Calculated properties

[B3LYP-D4/C-PCM with 12 explicit outer waters] aqueous [Fe(C2H4NO2)(OH)(H2O)3]⁺, octahedral, sextet, ligand bound by 1 amine N and 1 carboxyl O; ligand, in any protonation state: glycinate: average Fe–O(carboxyl) bond length = 2.040 Å, average distance from iron to the coordinated amino nitrogen = 2.181 Å, mean Fe–O(hydroxido) bond length = 1.869 Å, ⟨r(Fe–OH2)⟩ = 2.101 Å, number of hydrogen bonds donated to outer-sphere water molecules = 9, number of solute–outer water hydrogen bonds with the solute as acceptor = 4
[B3LYP-D4/C-PCM with 12 explicit outer waters] aqueous [Fe(C2O4)(H2O)4], octahedral, quintet, ligand bound by 2 carboxyl O; ligand, in any protonation state: oxalate: average Fe–O(carboxyl) bond length = 2.137 Å, ⟨r(Fe–OH2)⟩ = 2.173 Å, number of hydrogen bonds donated to outer-sphere water molecules = 8, number of solute–outer water hydrogen bonds with the solute as acceptor = 6